Computed values

We ran ωB97M-V//r²SCAN+rVV10 on the reaction In* + iPrOH(g) → In(OiPr)* + H* (on O) at a top In atom (originally bonded to 5 O) on clean In2O3(111) surface of the bixbyite phase (1.78 nm² surface cell) (remark: not checked against measurements; a state may be metastable) and found that its reaction energy of the ligand's uptake is -1.83 eV.
We ran RPBE//r²SCAN+rVV10 on the reaction Hf(THF)* + THF(g) → Hf(THF)2* at a top Hf atom (originally bonded to 6 F; already out on the surface, 6.3 Å from its lattice site) on fluorinated monoclinic HfO2(-111), with 18.3 F per nm² (in a rebuilt form of the surface, 1.31 nm² cell) (remark: not checked against measurements; a state may be metastable; the surface has many rebuilt forms, and lower ones may exist; the surface is metastable, as it has a lower form) and found that its reaction energy of the ligand's uptake is -0.48 eV.
We ran r²SCAN+rVV10 on the reaction Zr(tfac)* + F* + Htfac(g) → Zr(tfac)2* + HF(g) (tfac = trifluoroacetylacetonate) at a top Zr atom (originally bonded to 6 F) on (100)-oriented β-ZrF4 surface (1.54 nm² surface cell) (remark: not checked against measurements; a state may be metastable; crowded by its periodic images) and found that its reaction energy of the ligand's uptake is -0.11 eV.
We ran ωB97M-V//r²SCAN+rVV10 on the reaction Ga* + F* + NH3(g) → Ga(NH2)* + HF(g) at a top Ga atom (originally bonded to 5 F) on GaF3(01-12) at its fivefold site (2.01 nm² cell) (remark: not checked against measurements) and found that its reaction energy of the ligand's uptake is -0.42 eV.
When the reaction LaCl3* + PMe3(g) → LaCl3(PMe3)* at a top La atom (originally bonded to 6 O) on bare hexagonal La2O3(0001) (1.20 nm² cell) is calculated with ωB97M-V//r²SCAN+rVV10 (remark: not checked against measurements; a state may be metastable), the reaction energy of the ligand's uptake is -0.46 eV.
We ran RPBE//r²SCAN+rVV10 on the reaction La(OH)* + Cl* + H2O(g) → La(OH)2* + HCl(g) at a top La atom (originally bonded to 8 Cl) on LaCl3 surface with (10-10) orientation (1.96 nm² surface cell) (remark: not checked against measurements) and found that its reaction energy of the ligand's uptake is 0.13 eV.
We ran RPBE//r²SCAN+rVV10 on the reaction Ti(CF3COO)* + CF3COOH(g) → Ti(CF3COO)2* + H* (on O) at a top Ti atom (originally bonded to 5 O) on bare anatase TiO2 (101) slab (1.55 nm² surface cell) (remark: not checked against measurements; a state may be metastable) and found that its reaction energy of the ligand's uptake is 0.31 eV.
We ran HSE06-D3(BJ)//r²SCAN+rVV10 on the reaction Mg(NH2)* + F* + NH3(g) → Mg(NH2)2* + HF(g) at a top Mg atom (originally bonded to 5 F) on MgF2(110) (1.58 nm² cell) (remark: not checked against measurements; a state may be metastable) and found that its reaction energy of the ligand's uptake is 1.72 eV.